orthorhombic Hf$_2$ZrTiO$_8$ [C222]
functional: PET-MAD-S 1.6+D3(BJ) (machine-learned potential)
lowest optical phonon at the zone centre (negative if imaginary): 88.64 cm⁻¹

hexagonal Ru$_4$GeSi [P-6m2]
functional: MACE-MPA-0 (machine-learned potential)
lowest optical phonon at the zone centre (negative if imaginary): -93.24 cm⁻¹

half-Heusler ThNiSn
functional: PBEsol
lowest optical phonon at the zone centre (negative if imaginary): 148.1 cm⁻¹

hexagonal TaSi [P6$_3$/mmc], under 3 GPa
functional: optB88-vdW
lowest optical phonon at the zone centre (negative if imaginary): 70.00 cm⁻¹

tetragonal RuRhAl$_2$ [P4/mmm], uniaxial [110] strain of +2%
functional: PBE
lowest optical phonon at the zone centre (negative if imaginary): 125.6 cm⁻¹

NiSbTe4 [P2/m]
functional: PBE+D3(BJ)
lowest optical phonon at the zone centre (negative if imaginary): 67.37 cm⁻¹

tetragonal CsLiTa$_2$O$_6$ [P4/mmm], same cell size and shape as RbLiTa$_2$O$_6$
functional: PBEsol
lowest optical phonon at the zone centre (negative if imaginary): -211.3 cm⁻¹
mean electronic relative permittivity: 5.865

tetragonal In$_2$PAs [P-4m2], +6.75% [001]/[100] shear strain
functional: SevenNet-l3i5+D3(BJ) (machine-learned potential)
lowest optical phonon at the zone centre (negative if imaginary): 60.18 cm⁻¹

RhPtAl2 [P4/mmm]
functional: PBEsol
lowest optical phonon at the zone centre (negative if imaginary): 104.9 cm⁻¹

rhombohedral Al$_2$PSb [R3m]
functional: SevenNet-l3i5+D3(BJ) (machine-learned potential)
lowest optical phonon at the zone centre (negative if imaginary): 79.11 cm⁻¹

trigonal SnSi$_4$C$_5$ [P3m1]
functional: PBE
lowest optical phonon at the zone centre (negative if imaginary): 101.9 cm⁻¹
mean electronic relative permittivity: 7.647

4H-germanium, +0.75% (0001) biaxial strain
functional: GFN1-xTB (tight binding)
lowest optical phonon at the zone centre (negative if imaginary): 41.59 cm⁻¹

tetragonal Li$_2$MnCoP$_2$ [P-4m2]
functional: PBEsol
lowest optical phonon at the zone centre (negative if imaginary): 232.6 cm⁻¹

orthorhombic TaTiN$_2$ [Imm2]
functional: optB88-vdW
lowest optical phonon at the zone centre (negative if imaginary): 220.0 cm⁻¹

Li6PBi [P-6m2], -1.5% biaxial strain in the (0001) plane
functional: PBE
lowest optical phonon at the zone centre (negative if imaginary): 81.05 cm⁻¹

LiInO2 [I41/amd], -1.2% biaxial strain in the (001) plane
functional: PBEsol
lowest optical phonon at the zone centre (negative if imaginary): 119.1 cm⁻¹
mean electronic relative permittivity: 4.340
long-wavelength refractive index (mean over directions): 2.083
birefringence (extraordinary less ordinary index): 0.002

trigonal MoSnSi [P3$_2$12], -2% (0001) biaxial strain
functional: r²SCAN+D3(BJ)
lowest optical phonon at the zone centre (negative if imaginary): 109.3 cm⁻¹

iridium(IV) oxide, 2D sheet, isotropic in-plane strain of +0.5%
functional: r²SCAN
lowest optical phonon at the zone centre (negative if imaginary): 421.1 cm⁻¹

Li2MnO2 [P-3m1], +1% uniaxial strain along [0001]
functional: SevenNet-l3i5 (machine-learned potential)
lowest optical phonon at the zone centre (negative if imaginary): 190.6 cm⁻¹

orthorhombic BaSr$_2$Sn$_3$O$_9$ [Cmmm]
functional: MACE-MPA-0 (machine-learned potential)
lowest optical phonon at the zone centre (negative if imaginary): -83.10 cm⁻¹

B2 ScRu [Pm-3m], uniaxial [110] strain of -3%
functional: SevenNet-l3i5 (machine-learned potential)
lowest optical phonon at the zone centre (negative if imaginary): 154.4 cm⁻¹

hexagonal Ga$_2$SeS [P-6m2]
functional: PBE+D3(BJ)
lowest optical phonon at the zone centre (negative if imaginary): 21.32 cm⁻¹

monoclinic Pb$_3$ZrTi$_2$O$_9$ [Cm]
functional: r²SCAN
lowest optical phonon at the zone centre (negative if imaginary): 34.57 cm⁻¹

trigonal NbMoN$_2$ [P-3m1]
functional: PBE
lowest optical phonon at the zone centre (negative if imaginary): 188.8 cm⁻¹